[r2SCAN meta-GGA] V4CuRe3As4 (I4mm) (remark: doubtful: the cell and its end members may not have kept one structure): alloy formation enthalpy from the P4/nmm parent compounds VCuAs and VReAs = -19.87 meV atom⁻¹
[WC] V2ReCuAs2 (Imma) (remark: doubtful: it includes the strain energy of another functional's geometry): alloy formation enthalpy from the P4/nmm parent compounds VCuAs and VReAs = -47.25 meV atom⁻¹
[PET-MAD-S 1.6 (machine-learned potential)] V4ReCu3As4 (I4mm) (remark: doubtful: the cell and its end members may not have kept one structure): alloy formation enthalpy from the P4/nmm parent compounds VCuAs and VReAs = -18.28 meV atom⁻¹